Calculated properties

When Ti3CdN (space group Pm-3m) is calculated with PET-OMat-S (machine-learned potential), the bulk modulus is 148 GPa.
We ran DFT (PBEsol) on SrGaGeH (space group P3m1, no. 156) (under biaxial strain of +2% in the (0001) plane) and found that its bulk modulus is 45 GPa.
When matlockite PbFCl is calculated with PET-OMAD-S (machine-learned potential), the bulk modulus is 54 GPa.
When Heusler TiCu<sub>2</sub>Al is calculated with DFT (PBEsol), the bulk modulus is 148 GPa.